PtS<sub>2</sub>F<sub>2</sub> [C2/m], constrained to the NiS<sub>2</sub>F<sub>2</sub> lattice / rev-vdW-DF2 / calculated band gap 0.00 eV
Y<sub>2</sub>Pt<sub>3</sub>Pd<sub>3</sub> [Pmmm], +3% (001) biaxial strain / rMS-RPBEl / calculated band gap 0.00 eV